Simulation summary

At the r2SCAN molecular dynamics level, the Mg primary knock-on atom (PKA) in MgO (Fm-3m) (T = 0 K, 184 atoms, CN = 6 (O), initial velocity along [0.39 -0.47 -1], 32° off the PKA→bonded neighbor vector, impact parameter b = 1.1 Å to O 1.8 Å ahead) (remark: this method missed its lab check in oxides) shows a displacement threshold energy E_d for creating a stable defect of any kind of 59.0 eV and a displacement threshold energy E_d for creating a Frenkel pair of any atom of 59.0 eV. At the transition-state theory on r2SCAN+rVV10 (no better than guessing on published processes) level, the initial uptake of PCl3 with no inhibitor on Si(100)-(2×1) surface with two Cl per dimer (one on each atom) versus an amorphous SiO2 surface with 4.1 OH sites per nm² (at 10 Pa precursor) (remark: this method missed its lab check on sticking probabilities; first steps on ideal surfaces, not a film's selectivity; one patch of a glass that a learned potential made; the limits are for a further step that takes 1 s or no time; the slab has a lower form; this approach missed its lab check on selectivity) shows a log10(uptake rate on Cl-terminated Si / uptake rate on SiO2) at 400 °C (lower bound) of -15.9, a log10(uptake rate on Cl-terminated Si / uptake rate on SiO2) at 500 °C (lower bound) of -15.6, a log10(uptake rate on Cl-terminated Si / uptake rate on SiO2) at 600 °C (lower bound) of -15.4, an upper bound on log10 of the ratio of the uptake rate on Cl-terminated Si to that on SiO2 at 400 °C of -8.6, an upper bound on log10 of the ratio of the uptake rate on Cl-terminated Si to that on SiO2 at 500 °C of -7.5 and an upper bound on log10 of the ratio of the uptake rate on Cl-terminated Si to that on SiO2 at 600 °C of -6.6. At the RPBE level, interstitial H at the asymmetric 70° grain boundary (10 -6 -4 1)/(8 -6 -2 -9) in hcp Ru (site ranked 80 of 112 from the most stable by a learned potential, 0.99 solute atoms per nm²) (remark: not checked against measurements) shows a binding energy relative to the solute's most stable bulk Ru site, negative when bound of 0.32 eV. At the LDA level, wurtzite-structure GaN with 8.33% of its cation sites occupied by Dy (zero pressure, one Ga44Dy4N48 SQS) (remark: not checked against measurements) shows a c-axis longitudinal acoustic velocity with piezoelectric stiffening of 7.28 km/s. At the RPBE on rescaled r2SCAN geometries level, a freestanding 0.4-nm-thick (111)-oriented thin film of ZrN (Fm-3m) (3 atomic layers thick, Zr-terminated top and bottom, current in the [1-21] direction at 300 K) (remark: not checked against measurements) shows a ballistic conductance per unit width of 5.47 G₀/nm, a ballistic conductance per unit area of 1.06 ×10¹⁵ S/m², a bulk-normalized ballistic conductance per area of 0.949, a conductivity relative to bulk at the same constant relaxation time of 0.469 and a percentage of ballistic conductance carried by majority-spin electrons of 27 %. According to RPBE//rev-vdW-DF2, cleavage of fluorine from surface-bound AlFI, with AlI and F both staying adsorbed, on Al3Ti(110) terminated by aluminum (remark: this method puts whole depositions too far uphill) has a ΔE_rxn (species adsorbed separately) of 0.42 eV. At the rev-vdW-DF2 level, SiCl2N(CH3)2 adsorbed on Co/Si-terminated CoSi(100) shows a shortest N-Si distance (adsorbate N, surface Si) of 2.01 Å, a shortest Si-Co distance (adsorbate Si, surface Co) of 2.18 Å, a shortest Si(adsorbate)–Si(surface) bond length of 2.75 Å, a shortest Cl-Co distance (adsorbate Cl, surface Co) of 2.45 Å, a maximum C-N bond length within the adsorbate of 1.49 Å and a N–Si bond distance in the adsorbate of 1.89 Å. According to RPBE//r2SCAN+rVV10, the etch step (*Ge)2(*GeH)SiH + HCl(g) → (*Ge)2SiHCl + *GeH2 (HCl breaking the Si-Ge dimer bond) on Si0.5Ge0.5(100) (2×1) reconstruction with one H on each atom of the dimers (Si site with initial d(Si–H) = 1.49 Å and d(Si–Ge) = 2.38, 2.39, 2.44 Å, 1.22 nm² supercell) (remark: not checked against measurements; one random arrangement of the alloy) has a pre-reaction adsorption energy, negative for a bound state of 0.08 eV and a product energy with respect to the separated reactants of -0.34 eV. According to B3LYP-D4/C-PCM, the second intermediate in Si–O bond cleavage of Si(OSiH3)2F-OSiH3 (SiO2 cluster model) by H2SO4 in water (3 further explicit waters, etchant at 1 mol/L, its parts already together, associative path; at this point: adduct) has a Si(central)–O(leaving) bond length of 1.918 Å. According to r2SCAN+rVV10, polar orthorhombic HfO2 containing Sn on 3.12% of cation sites and uncompensated V_O on 3.12% of O sites (zero stress, one Hf31SnO62 SQS supercell, coherent switching path through the t-phase) has a transition-state volume per cation of 33.23 Å^3 and a computed band gap (at the transition state) of 2.1 eV. At the r2SCAN level, an ordered alloy with Sc on 1 of 8 In sites in InP (F-43m) (neutral In7ScP8 cell of symmetry F-43m, in tension along [111], other stresses relaxed) shows an elastic strain energy per atom under a tensile strain of 15% of 158.2 meV atom⁻¹, an elastic strain energy per atom under a tensile strain of 16.8% of 190.7 meV atom⁻¹, an elastic strain energy per atom under a tensile strain of 17.5% of 204.4 meV atom⁻¹, an elastic strain energy per atom under a tensile strain of 18.8% of 227.3 meV atom⁻¹ and an elastic strain energy per atom under a tensile strain of 20% of 248.9 meV atom⁻¹. According to scalar-relativistic r2SCAN, an isolated pair of neutral Br and Ba atoms (lowest electronic state found) has an E_HOMO at R = 0.7 Å of -3.10 eV, an E_HOMO at R = 0.8 Å of -2.53 eV, an E_HOMO at R = 0.9 Å of -2.29 eV, an E_HOMO at R = 1 Å of -1.93 eV, an E_HOMO at R = 1.1 Å of -2.24 eV and an E_HOMO at R = 1.2 Å of -2.76 eV. At the r2SCAN level, wurtzite AlN with Sc on 41.7% of the cation sites ((0001) film at +1% biaxial strain, one quasi-random Al28Sc20N48 cell) (remark: the same calculation in r2SCAN+rVV10 missed its lab check; functionals disagree widely) shows a piezoelectric coupling coefficient k_t^2 of 33.7 %. According to r2SCAN with semicore states, an In atom (bonded to 6 O at 2.12 to 2.45 Å) in amorphous In-Ga-Zn oxide (In:Ga:Zn = 2:2:1) (defect-free, quenched sample 3) (remark: such values missed their lab check, which had only other elements; a learned potential made the glass) has a quadrupole coupling constant C_Q of ¹¹⁵In of 253 MHz. According to DLPNO-CCSD(T)/CBS//B3LYP-D4 plus ωB97M-V/SMD solvation with no outer waters and a literature proton hydration energy, the aqueous equilibrium [HfCl(OH)3(H2O)2] ⇌ [HfCl(OH)4(H2O)]⁻ + H⁺ (remark: the same calculation in ωB97M-V/SMD missed its lab check; the method's mean absolute error on like measurements is 4.4 log units) has a dissociation constant (pKa, 25 °C) of 7.9. At the r2SCAN+rVV10 level, InMe3 adsorbed on hydroxylated wurtzite ZnO(10-10), with 3.0 terminal OH, 3.0 bridging OH and 3.0 H2O per nm² (coverage 0.75 per nm², intact) (remark: a bond of the surface opens) shows a surface deformation energy of 0.45 eV, an adsorbate preparation energy of 0.14 eV, an interaction energy of the deformed adsorbate and surface of -1.66 eV and a nonlocal dispersion component of E_ads of -0.37 eV. At the ωB97X-D3(BJ) level, the gas-phase oxidative addition RhCl(PF3)2 + CH4 → RhH(CH3)Cl(PF3)2 shows a separation in the product of the carbon and hydrogen atoms whose bond was cleaved of 2.58 Å, a product Mayer bond order for the broken carbon–hydrogen bond of 0.03, an interatomic distance R(Rh-C) of the newly created bond in the product of 2.08 Å, a Rh–C Mayer bond order in the product (new bond) of 0.90, an interatomic distance R(Rh-H) of the newly created bond in the product of 1.50 Å and a Rh–H Mayer bond order in the product (new bond) of 0.92. According to PBEsol ΔSCF on r2SCAN+rVV10 geometries, a surface Ti atom (bonded to 5 N, and to N of the adsorbate; 0.1 Å below the adsorbate-free surface's top heavy atom) beside intact adsorbed NF3 on bare TiN (100) substrate (adsorbate coverage of 0.86 per nm²) (remark: its lab check passed, but had no case like this; at best metastable, as a reacted form is lower) has an E_B(Ti 2p3/2) − E_B(substrate Ti 2p3/2) of -0.02 eV. According to rev-vdW-DF2, Si in place of one Ta atom 2.2 Å below the Ta(110) surface (remark: this method missed its lab check on pure metals) has a substitution energy of Si for Ta relative to bulk Si and bulk Ta of -0.23 eV and a segregation energy E_seg with respect to the same type of site at a depth of 4.6 Å (negative if this site is favoured) of 0.31 eV. At the RPBE level, tantalum solute at the Σ11[1-10](113) symmetrical tilt grain boundary in face-centered cubic iridium (area per solute atom of 0.86 nm²) (remark: only its sign in r2SCAN was checked against measurements) shows a Rice-Wang change in work of separation per solute atom, solute at its most stable site on either fracture surface (negative if embrittling) of 0.04 eV. According to rev-vdW-DF2, adsorbed CH3I on Si-terminated NiSi2(111) has a ZPE change on adsorption of 0.02 eV, a net QTAIM charge on the adsorbate of 0.09 e, a ΔΦ upon adsorption (1 adsorbate per 1.15 nm²) of -0.50 eV and an ω_max of the adsorbate (harmonic) of 3104 cm^-1. According to PBEsol, a C atom occupying an O lattice site in bixbyite In2O3 (Ia-3) (relaxed off-site C, interstitial–vacancy-like configuration, defect charge +4) has an interatomic distance between C and the 5th nearest of the indium atoms neighboring it or its starting position of 4.58 Å. According to RPBE//rev-vdW-DF2, the reaction Cu(P(CH3)3)(acac)(g) + 3 AlH3(N(CH3)3)(g) → CuAl2(s) + AlH2(acac)(g) + 3 N(CH3)3(g) + P(CH3)3(g) + 7/2 H2(g) (acac: acetylacetonate) (remark: this method missed its lab check, putting depositions too far uphill) has a reaction energy without zero-point or thermal corrections of -2.29 eV, a Gibbs reaction energy at 200 °C, all gases at 1 bar each of -5.12 eV, a Gibbs reaction energy at 300 °C, all gases at 1 bar each of -5.66 eV and a Gibbs reaction energy at 400 °C, all gases at 1 bar each of -6.20 eV. According to r2SCAN+rVV10, the reaction Hf* + F* + Sn(acac)2(g) → Hf(acac)* + SnF(acac)(g) at the added Hf atom (originally bonded to 6 F) on HfF4(100) with one added HfF4 unit (1.52 nm² cell) (remark: not checked against measurements) has an energy change on ligand uptake of -1.26 eV. According to rev-vdW-DF2//PBE0-D3(BJ), the gas-phase reaction Al(C2H5)2(dmap) → Al(CH3NCH2CH(CH3)O)(C2H5)2 + CH3 (dmap: 1-dimethylamino-2-propoxide) (remark: not checked against measurements) has a heat of reaction, ΔH, at 298 K of 294.1 kJ mol⁻¹. At the r2SCAN+rVV10 level, a slab model of the orthorhombic Pca21 HfO2 (101) surface (free-standing, 12 cation layers) (c as the polar axis, unpassivated) (remark: not checked against measurements; it may have no barrier to the lower form; only metastable; the k-mesh can miss a band edge) shows an IP of the P+ surface of 2.66 eV, an ionization energy (IE) at the face with negative polarization charge of 6.76 eV, an E_vac − E_CBM at the positive polar face of 1.88 eV, a χ (P⁻ surface) of 5.99 eV and a computed band gap (counting any surface states) of 0.8 eV. According to CCSD(T)//ωB97X-D3(BJ), the gas-phase reaction of RhCl(PF3) with HI giving the oxidative-addition product RhHClI(PF3) (remark: the same calculation in ωB97M-V missed its lab check on transition metals' reaction enthalpies) has a reaction enthalpy ΔH_r (298 K) of -181.0 kJ mol⁻¹. At the a collision-limit estimate on ωB97M-V//PBE0-D3(BJ) with Lindemann falloff level, the gas-phase reaction Al(CH3)2I → Al(CH3)2 + I (remark: not checked against measurements) shows a log₁₀ k_ub (s⁻¹), upper bound at T = 300 °C and p(N2) = 100 Pa of -16.6. At the rev-vdW-DF2 level, an adatom of As on free-standing monolayer arsenene (buckled honeycomb) (remark: depends on the cell's size; not checked against measurements) shows a formation energy in the neutral charge state (μ_As from bulk As) of 1.50 eV and a formation energy when neutral (with As from the monolayer itself) of 1.37 eV. At the rev-vdW-DF2//r2SCAN+rVV10 level, the etch step *Cu + *Br → CuBr(g) (the Cu is an adatom, and takes Br from the terrace) on Cu(111) with a terrace Br coverage of 1.1 nm⁻² (0.88 nm^2 surface supercell) (remark: not checked against measurements) shows an activation energy barrier of 0.10 eV, a reverse barrier height referenced to the adsorbed products of 0.04 eV and an overall energy barrier, desorption included (largest energy rise from any state to any later state) of 2.40 eV. At the r2SCAN+rVV10 level, pseudomorphic Fe on the (100) surface of fcc Co (film thickness of 3 monolayers) shows an electron work function of 4.90 eV, a minimum interatomic distance between the first monolayer and substrate Co of 2.56 Å, a net Bader charge per atom of the first layer of 0.10 e, an abs(μ_spin) per atom (Hirshfeld, top layer) of 2.93 μ_B and a first moment of the top layer's d-projected DOS relative to E_F of -1.11 eV. According to r2SCAN ΔSCF, a complex of a B atom occupying a Si lattice site and H in an interstitial position in 4H-SiC (4H polytype, charge 0, on the Si site with 4 C at 1.89 to 1.90 Å, atom: C with 1 H at 1.09 Å and 3 Si at 1.86 Å, 1.1 Å from the defect) (remark: such values missed their lab check; r2SCAN's shift here is over 25% off that measured for like bonds) has an initial-state contribution to the C 1s core-level shift relative to the same site in the perfect crystal of -0.02 eV and a screening contribution to the C 1s binding-energy shift with respect to the corresponding site in the pristine crystal of 0.09 eV.